cubic S1 Sn1 Sr3 in Pm-3m by PET-MAD-S 1.6 (machine-learned potential) => shear modulus (Hill average) 23.67 GPa, Young's modulus (Hill average) 58.28 GPa, elastic constant C11 85.05 GPa, elastic constant C12 11.66 GPa, elastic constant C44 17.52 GPa, Poisson's ratio (Hill average) 0.231